Calculated properties

* Fe1 La3 Sb1 (No. 99): PBEsol (remark: without LO-TO splitting) highest zone-center phonon frequency 133 cm-1
* YPdZnSi2 (I-4m2): PBEsol bulk modulus 128 GPa
* As1 Be1 P1 Sn1 (No. 24): PBEsol formation energy -0.2 eV/atom
* In5N3P2 (R3m): HSE06 theoretical band gap 0.0 eV